BaPbC4N4S4 in C2 by hybrid DFT (HSE06) (remark: doubtful: it includes the strain energy of another functional's geometry) → mixing enthalpy with respect to C2/c PbC2N2S2 and C2/c BaC2N2S2 4.858 meV per atom